Simulation summary

We ran scalar-relativistic LDA on the palladium–platinum neutral-atom pair in isolation (lowest state found, impact parameter b = 0, vs. Ecm) (remark: not checked against measurements) and found that its classical turning point at 300 eV is 0.971 Å, its classical turning point at 1000 eV is 0.739 Å and its classical turning point at 3000 eV is 0.544 Å.
We ran scalar-relativistic Hartree-Fock on the aluminum–indium neutral-atom pair in isolation (lowest state found, impact parameter b = 0, vs. Ecm) (remark: not checked against measurements) and found that its classical turning point at 1 eV is 2.121 Å, its classical turning point at 3 eV is 1.922 Å, its classical turning point at 10 eV is 1.624 Å, its classical turning point at 30 eV is 1.316 Å, its classical turning point at 100 eV is 1.019 Å and its classical turning point at 300 eV is 0.783 Å.
When the magnesium–cesium neutral-atom pair in isolation (lowest state found, impact parameter b = 0, vs. Ecm) is calculated with scalar-relativistic LDA (remark: not checked against measurements), the classical turning point at 1000 eV is 0.539 Å and the classical turning point at 3000 eV is 0.3608 Å.
When an isolated pair of neutral Br and Rh atoms (lowest electronic state found, head-on collision, by centre-of-mass energy) is calculated with scalar-relativistic LDA (remark: not checked against measurements), the classical turning point at 1000 eV is 0.642 Å and the classical turning point at 3000 eV is 0.4619 Å.